[r2SCAN+rVV10//rev-vdW-DF2] the reaction Co(cyclo[C(CHCH3)CHCHCHCH])(EtCp)* → Co(EtCp)* + cyclo[C(CHCH3)CHCHCHCH]* on Si-terminated CoSi2(111) precovered with 16.1 Si per nm², 1.49 nm² cell (remark: the same calculation in rev-vdW-DF2 missed its lab check on clean surfaces' barriers; DFT didn't follow the whole path): activation energy (Ea) relative to the adsorbed reactant state = 1.57 eV, reverse barrier height, Eb,rev, from products at infinite separation on the surface = 3.08 eV
[LAK on r2SCAN geometries] a-In–Ga–Zn–O with cation ratio In:Ga:Zn = 1:3:6, O atom (bonded to 1 In, 1 Ga and 1 Zn; 3.18 Å from the defect) at an O vacancy holding one H (charge -1; as H on metal; the missing O was bonded to 1 Ga and 3 Zn; nearest metals Zn at 1.5 Å, Ga at 1.7 Å, Zn at 2.0 Å, Zn at 2.3 Å and Ga at 3.4 Å) (remark: such values missed their lab check; a learned potential made the glass; metals trap two of the electrons, and in HSE06 such forms are almost never as stable as charge +1): nuclear quadrupole coupling constant C_Q of ¹⁷O = 5.08 MHz
[DD-PBE0 on HSE06 geometries] wurtzite AlN, pair made of lithium incorporated on the aluminum sublattice and hafnium incorporated on the aluminum sublattice, charge 0, spin 1/2, about C1 symmetry, nucleus: Al with 4 N at 1.87 to 1.89 Å, 1.89 Å from the atom with the most spin, the higher in isotropic coupling's size of 2 such: ²⁷Al CQ = 3.94 MHz, site spin magnetisation (Voronoi-cell integration) = -0.002 electrons
[HSE06] monoclinic HfO2 (space group P2_1/c, No. 14), pair made of the copper interstitial and yttrium incorporated on the hafnium sublattice, charge +1, spin 1/2, about C1 symmetry, nucleus: O with 1 Cu at 1.90 Å, 2 Hf at 2.13 to 2.14 Å and 1 Y at 2.30 Å, 1.9 Å from the atom with the most spin: ¹⁷O principal hyperfine coupling constant (smallest in magnitude) = -14.4 MHz, intermediate-magnitude principal value of the ¹⁷O hyperfine tensor = -14.4 MHz, ¹⁷O A-tensor eigenvalue of largest magnitude = -63.8 MHz, core correction A1c to the ¹⁷O Fermi-contact hyperfine coupling = 13.1 MHz
[PBEsol on rescaled r2SCAN geometries] rhombohedral Bi (space group R-3m, No. 166), cleavage along the (11-20) plane, A7 phase, cleavage across the 2.27 Å interlayer gap (remark: not checked against measurements; may depend on the slab's thickness): work of cleavage into two relaxed (1×1) surfaces = 0.898 J/m²
[RPBE on r2SCAN geometries] p(2×2)-reconstructed Ge(100) slab (initially adsorbate-free, tilted dimers) with Br added at a surface density of 6.3 nm⁻², recoil ejection of GeBr from the surface, whole GeBr group kicked along the outward surface normal, 3 Ge–Ge bonds to the surface, group's Ge atom 2.18 Å below the topmost atom, 1.28 nm² cell, 0 K (remark: the same calculation in r2SCAN missed its lab check on differences between elements' cohesive energies): E_removal (neutral GeBr to infinite separation, unrelaxed) = 3.62 eV
[r2SCAN+rVV10] Hf-doped wurtzite AlN with Hf on 6.25% of cation sites and charge-compensating vacancies on 2.08% of cation sites, ε = +1% (biaxial), (0001) film, Al44Hf3N48 SQS supercell, collective wurtzite-to-wurtzite inversion via the layered-hexagonal geometry: transition-state cell volume normalized per cation site = 19.25 Å3, lattice parameter ratio c/a of the transition-state structure = 1.396, computed E_gap (at the transition state) = 3.18 eV
[RPBE] C3≡Si• dangling bond near the Al2O3/4H-SiC(0001) interface, 0.9 Å into the 4H-SiC from interface 1, the Si face, (0001), of 4H-SiC against Al2O3, total charge 0, reaction: Si-H + H′2 → Si-H′ + HH′ (remark: one path at one site in one model; the same calculation in HSE06 missed its lab check): forward activation energy = 1.72 eV, reverse energy barrier = 1.71 eV, ΔE_rxn = 0.01 eV